Simulation summary

zinc-blende SiC, vacancy on the Si sublattice (V(Si)), 3C polytype, charge -1, spin 3/2, about Td symmetry, nucleus: C with 4 Si at 1.88 to 1.91 Å, 2.96 Å from the atom with the most spin, mean of 12 alike / r2SCAN on HSE06 geometries / local spin population from Voronoi analysis 0.033 electrons
zinc-blende SiGe (F-43m), P on Si's site next to a vacancy of Si, an ordered alloy, charge 0, spin 1/2, about C1 symmetry, nucleus: Si with 4 Ge at 2.40 to 2.49 Å, 5.81 Å from the atom with the most spin / r2SCAN on HSE06 geometries (remark: the ground state is unsure) / local spin population from Voronoi analysis 0.042 electrons
alpha-quartz SiO2 (P3221), As on Si's site next to a vacancy of Si, charge 0, spin 1/2, about C1 symmetry, nucleus: Si with 4 O at 1.60 to 1.61 Å, 4.13 Å from the atom with the most spin / r2SCAN on HSE06 geometries / local spin population from Voronoi analysis 0.000 electrons
diamond cubic Si, vacancy (V(Si)), charge +1, spin 1/2, about D2d symmetry, nucleus: Si with 4 Si at 2.35 to 2.41 Å, 2.39 Å from the atom with the most spin, mean of 4 alike / HSE06 (remark: the ground state is unsure; may not be the lowest state of this charge; not fully relaxed; not the lowest state that a search found) / local spin population from Voronoi analysis -0.003 electrons / p-orbital spin population in the atom's PAW sphere -0.003 electrons / atomic d spin population ρd (PAW sphere) 0.001 electrons
monoclinic HfO2 (P21/c), Ru on Hf's site, charge 0, spin 1, about C1 symmetry, nucleus: Hf with 7 O at 2.04 to 2.22 Å, 3.16 Å from the atom with the most spin / DD-PBE0 on HSE06 geometries / local spin population from Voronoi analysis 0.001 electrons
HfSiO4 (I41/amd), vacancy of Si, charge 0, spin 1, about C1 symmetry, nucleus: Si with 4 O at 1.62 to 1.64 Å, 3.08 Å from the atom with the most spin / PBEsol on HSE06 geometries (remark: a lower, rearranged state exists; the state is in doubt) / local spin population from Voronoi analysis 0.000 electrons
ordered Hf₀.₅Zr₀.₅O₂ (No. 7), H–H defect pair (Hᵢ–Hᵢ), polar orthorhombic phase, Hf and Zr in alternate (001) planes, charge -1, spin 1/2, about C1 symmetry, nucleus: Zr with 1 H at 2.10 Å and 7 O at 2.10 to 2.37 Å, with the most spin / r2SCAN on HSE06 geometries (remark: this charge is never the stable one) / local spin population from Voronoi analysis 0.219 electrons
cubic diamond (C), substitutional Cu dopant (Cu(C)), charge 0, spin 3/2, about Td symmetry, nucleus: C with 4 C at 1.54 to 1.55 Å, 2.96 Å from the atom with the most spin, mean of 12 alike / r2SCAN on HSE06 geometries / local spin population from Voronoi analysis 0.012 electrons